Simulation summary

Formula	Symmetry	System	Theory	Remark	Result	experiment
trigonal Mn4Ga2GeC	P-3m1	-	SevenNet-l3i5 (machine-learned potential)	without LO-TO splitting	top optical phonon 539 cm⁻¹	-
orthorhombic InS	Pnnm	+3.38% shear deformation between [010] and [100]	mBJ	-	onset of strong absorption (10 per μm) 2.630 eV; reflectance at 589 nm 24.67 %; refractive index at 589 nm 2.974; extinction coefficient at 589 nm 0.000; refractive index at 193 nm 1.830; extinction coefficient at 193 nm 1.785	-
ZrTiVSe6	Cm	-	HSE06+D3(BJ)	-	calculated band gap 0.00 eV	-
YGaCl6	R-3	-	SevenNet-0 (machine-learned potential)	-	volume 26.2 Å³ per atom	-
tetragonal Mn2CoAuSb2	P-4m2	-	MACE-MPA-0 (machine-learned potential)	-	lowest optical phonon at the zone centre (negative if imaginary) 76.62 cm⁻¹	-
tetragonal Pb4CdS4Te	I4/m	+0.5% [100] uniaxial strain	MACE-MPA-0 (machine-learned potential)	-	energy relative to the unstrained cell -0.199 meV/atom; uniaxial stress, positive in tension 0.053 GPa	-
hexagonal Ti2GeN	P6_3/mmc	+2.25% shear deformation between [0001] and [1-100]	GGA-PBEsol	-	density of states within about 0.2 eV of the Fermi level 0.517 states/eV per atom; energy relative to the unstrained cell 2.576 meV/atom; shear stress 2.992 GPa	-
Ba2CuAuAs2	C2/m	+2.25% shear strain between [010] and [100]	r2SCAN-L	-	density of states within about 0.4 eV of the Fermi level 0.152 states/eV per atom	-
tetragonal Ag2ZnSiO4	I-4	-	BEEF-vdW	-	onset of strong absorption (10 per μm) 3.623 eV; reflectance at 589 nm 12.67 %; refractive index at 589 nm 2.085; extinction coefficient at 589 nm 0.183; refractive index at 193 nm 2.153; extinction coefficient at 193 nm 0.684	-
monoclinic PbWS2Se2	C2/m	-	HSE	-	calculated band gap 0.00 eV	-
cubic IrSbTe	P2_13	(111) biaxial strain, ε = +2%	r²SCAN	-	hole mass (harmonic mean over directions) 0.287 m_e; mean in-plane stress, positive in tension 4.740 GPa	-
Ta3Ag2	I4/mmm	-	MACE-MPA-0 (machine-learned potential)	-	volume 17.9 Å³ per atom	-
orthorhombic VRhCoPt	Pmmm	-	MS-PBEl	doubtful	net moment 0.20 μB per atom	-
orthorhombic Ba2AgAuIn	Pmmm	-	DFT-LDA	doubtful: it includes the strain energy of another functional's geometry	energy of formation -0.51 eV per atom	-
trigonal Ta2Sn3Se10	P-3m1	-	r2SCAN+D3(BJ)	-	energy of formation -0.58 eV per atom	-
Ga2TaSbO8	Cmmm	at 12 GPa	HSE	-	lattice constant a 6.321 Å; lattice constant b 6.460 Å; lattice constant c 6.061 Å; density 7.650 g/cm³; mean distance to the nearest neighbour 1.941 Å; shortest distance from Ga to its first shell of neighbours 1.949 Å	-
CuPdSn6	R-3	-	r²SCAN	without LO-TO splitting	top optical phonon 194 cm⁻¹	-
tetragonal CdSnMg2Te4	I-4	-	DFT-LDA	-	calculated smallest direct gap 1.468 eV	-
orthorhombic Mn2B	Fddd	(100) biaxial strain, ε = -1.5%	r²SCAN	-	density of states within about 0.4 eV of the Fermi level 0.891 states/eV per atom; energy relative to the unstrained cell 8.892 meV/atom; mean in-plane stress, positive in tension -11.34 GPa	-
rhombohedral Pb3Hg4STe6	R3m	-	PET-OMAD-S (machine-learned potential)	without LO-TO splitting	top optical phonon 215 cm⁻¹	-
trigonal Fe5Ge	P-3m1	spin polarization neglected	r²SCAN	-	volume 10.8 Å³ per atom	-
BaCuZn2	Cmcm	+1.5% uniaxial strain along [100]	DFT-LDA	-	density of states within about 0.2 eV of the Fermi level 0.513 states/eV per atom	-
cubic VFeCoGa	F-43m	+1.6% [001] uniaxial strain	GGA-PBEsol	-	volume 11.4 Å³ per atom	-
cubic AuGeSb	F-43m	+1% [110] uniaxial strain	r²SCAN	-	density 9.247 g/cm³; mean distance to the nearest neighbour 2.824 Å; shortest distance from Au to its first shell of neighbours 2.821 Å; longest distance from Au to its first shell of neighbours 2.853 Å; mean transverse strain -0.433 %	-
rhombohedral TiMoCo10	R-3	-	GGA-PBEsol	-	energy of formation -0.04 eV per atom	-
orthorhombic TiVCr2N4	Pmm2	-	PET-OMat-S (machine-learned potential)	-	volume 8.9 Å³ per atom	-
LN-type ZnSnO3	-	-	vdW-DF	-	energy of formation -1.74 eV per atom	-
cubic Xe	Fm-3m	-	HSEsol	-	calculated band gap 7.32 eV	Xe (solid): band gap = 9.3 eV (at normal density)
cubic ZnTiF6	Fm-3m	-	GGA-PBEsol	-	volume 14.6 Å³ per atom	-
ordered cubic perovskite Pb2InNbO6	-	-	MS0	doubtful	hole mass (harmonic mean over directions) 1.633 m_e	-
trigonal VIr4Si5	P3m1	-	HSE12s+SOC	-	density of states within about 0.2 eV of the Fermi level 0.302 states/eV per atom	-
Li3AsO4	P-43n	+1.5% biaxial strain in the (001) plane	HSE	-	calculated band gap 5.94 eV	-